DFT results

SnCaSiS4 (space group Pnma) by r2SCAN+rVV10 -> calculated band gap 2.67 eV
Li2BrCl (space group R-3m) by r2SCAN+D4 -> calculated band gap 5.95 eV